Calculated properties

RPBE//rev-vdW-DF2 run on atomic Cl adsorbed on Si-terminated Mo3Si(110) (remark: the same calculation in rev-vdW-DF2 missed its lab check on binding energies) finished: harmonic free energy of adsorption at 10 Pa and 200 °C = -1.89 eV, harmonic free energy of adsorption at 10 Pa and 300 °C = -1.69 eV, harmonic free energy of adsorption at 10 Pa and 400 °C = -1.48 eV
optB88-vdW//rev-vdW-DF2 run on AlH(CH3)F adsorbed on the Al-terminated RuAl(100) surface (remark: the same calculation in rev-vdW-DF2 missed its lab check on binding energies) finished: harmonic free energy of adsorption at 10 Pa and 200 °C = -0.96 eV, harmonic free energy of adsorption at 10 Pa and 300 °C = -0.67 eV, harmonic free energy of adsorption at 10 Pa and 400 °C = -0.39 eV
rev-vdW-DF2 run on NH3 on Si-terminated h-MoSi2(10-11) (remark: this method missed its lab check on binding energies) finished: harmonic free energy of adsorption at 10 Pa and 200 °C = 0.25 eV, harmonic free energy of adsorption at 10 Pa and 300 °C = 0.48 eV, harmonic free energy of adsorption at 10 Pa and 400 °C = 0.71 eV
rev-vdW-DF2 run on CH2CCH2_ads on ruthenium (10-11) (remark: this method missed its lab check on binding energies) finished: harmonic free energy of adsorption at 10 Pa and 200 °C = -1.65 eV, harmonic free energy of adsorption at 10 Pa and 300 °C = -1.38 eV, harmonic free energy of adsorption at 10 Pa and 400 °C = -1.11 eV
r²SCAN+rVV10//rev-vdW-DF2 run on SiCl2I2/NiSi(111) with mixed Ni/Si termination (remark: the same calculation in rev-vdW-DF2 missed its lab check on binding energies) finished: harmonic free energy of adsorption at 10 Pa and 200 °C = 0.61 eV, harmonic free energy of adsorption at 10 Pa and 300 °C = 0.88 eV, harmonic free energy of adsorption at 10 Pa and 400 °C = 1.14 eV
RPBE//rev-vdW-DF2 run on HCHO adsorbed on N/Ti-terminated TiN(100) (remark: the same calculation in rev-vdW-DF2 missed its lab check on binding energies) finished: harmonic free energy of adsorption at 10 Pa and 200 °C = 0.59 eV, harmonic free energy of adsorption at 10 Pa and 300 °C = 0.84 eV, harmonic free energy of adsorption at 10 Pa and 400 °C = 1.10 eV
RPBE//rev-vdW-DF2 run on C2H2 on the silicon-terminated PtSi(011) surface, Miller index referred to axes b < a < c (remark: the same calculation in rev-vdW-DF2 missed its lab check on binding energies) finished: harmonic free energy of adsorption at 10 Pa and 200 °C = -0.61 eV, harmonic free energy of adsorption at 10 Pa and 300 °C = -0.36 eV, harmonic free energy of adsorption at 10 Pa and 400 °C = -0.10 eV
r²SCAN+rVV10//rev-vdW-DF2 run on SiCl3N(C(CH3)(NCH3))(CH3) adsorbed on a cobalt/silicon-terminated CoSi(100) slab (remark: the same calculation in rev-vdW-DF2 missed its lab check on binding energies; a lower, chelated state may have been missed; the slab's lower magnetic state isn't used) finished: harmonic free energy of adsorption at 10 Pa and 200 °C = 0.04 eV, harmonic free energy of adsorption at 10 Pa and 300 °C = 0.36 eV, harmonic free energy of adsorption at 10 Pa and 400 °C = 0.67 eV
rev-vdW-DF2 run on CH3I_ads on molybdenum (110) (remark: this method missed its lab check on binding energies) finished: harmonic free energy of adsorption at 10 Pa and 200 °C = -0.18 eV, harmonic free energy of adsorption at 10 Pa and 300 °C = 0.05 eV, harmonic free energy of adsorption at 10 Pa and 400 °C = 0.27 eV
optB88-vdW//rev-vdW-DF2 run on AlH3(N(CH3)3) adsorbed on Al-terminated γ-TiAl(110) (remark: the same calculation in rev-vdW-DF2 missed its lab check on binding energies) finished: harmonic free energy of adsorption at 10 Pa and 200 °C = -0.47 eV, harmonic free energy of adsorption at 10 Pa and 300 °C = -0.19 eV, harmonic free energy of adsorption at 10 Pa and 400 °C = 0.08 eV
r²SCAN+rVV10//rev-vdW-DF2 run on cyclo[CH2CH2CH2CH2CHCH] adsorbed on Co(0001) (remark: the same calculation in rev-vdW-DF2 missed its lab check on binding energies) finished: harmonic free energy of adsorption at 10 Pa and 200 °C = -0.03 eV, harmonic free energy of adsorption at 10 Pa and 300 °C = 0.24 eV, harmonic free energy of adsorption at 10 Pa and 400 °C = 0.51 eV
rev-vdW-DF2 run on O2_ads on platinum (111) (remark: this method missed its lab check on binding energies) finished: harmonic free energy of adsorption at 10 Pa and 200 °C = 0.37 eV, harmonic free energy of adsorption at 10 Pa and 300 °C = 0.62 eV, harmonic free energy of adsorption at 10 Pa and 400 °C = 0.87 eV